First-principles data

PBE gives Ni3Ti-type HfPt<sub>3</sub> a net magnetization of 0.00 μB per atom.

r²SCAN predicts that double perovskite Sr<sub>2</sub>CaTeO<sub>6</sub> has a net magnetization of 0.00 μB per atom.

r²SCAN predicts that B5PSe2S2 (space group P3m1) has a net magnetization of 0.00 μB per atom.

r²SCAN predicts that Sr<sub>2</sub>HfZrO<sub>6</sub> (space group C2/m) has a net magnetization of 0.00 μB per atom.

r²SCAN+U predicts that YCrAc<sub>2</sub>O<sub>6</sub> (space group P2<sub>1</sub>/c) has a net magnetization of 0.00 μB per atom.

r²SCAN+rVV10 gives Cs<sub>2</sub>CuHg<sub>2</sub>O<sub>4</sub> (space group C2/c) a net magnetization of 0.00 μB per atom.

r²SCAN+rVV10 gives 1T-titanium disulfide (space group P-3m1) a net magnetization of 0.00 μB per atom.

r²SCAN+U gives CuMoF<sub>8</sub> (space group I-4m2) a net magnetization of 0.00 μB per atom.